Computed values

crystal, space group, theory, result
Sc3YB2N6, No. 8, PBE, CBM effective mass 1.28 m_e
LiTm4MnO8, No. 65, PBE+U, atomic volume 11.4 A^3/atom